Simulation summary

- Sc₂ZrRh intermetallic (P4/mmm): r2SCAN meta-GGA interband ε2 (0.5 eV) 113, interband ε2 (0.75 eV) 42, interband ε2 (1 eV) 30, interband ε2 (1.25 eV) 26, interband ε2 (1.5 eV) 20, interband ε2 (2 eV) 19
- Ca5Mg4In (P4/mmm): r2SCAN meta-GGA interband ε2 (0.5 eV) 34, interband ε2 (0.75 eV) 10, interband ε2 (1 eV) 6.2, interband ε2 (1.25 eV) 9.3, interband ε2 (1.5 eV) 12, interband ε2 (2 eV) 9.4
- LaRhGa₃ intermetallic (Cmcm): r2SCAN meta-GGA interband ε2 (3 eV) 14, interband ε2 (5 eV) 9.5
- Sr₂Rh intermetallic (Fm3̄m): r2SCAN meta-GGA interband ε2 (0.5 eV) 0.00, interband ε2 (0.75 eV) 0.10, interband ε2 (1 eV) 1.8, interband ε2 (1.25 eV) 17, interband ε2 (1.5 eV) 31, interband ε2 (2 eV) 14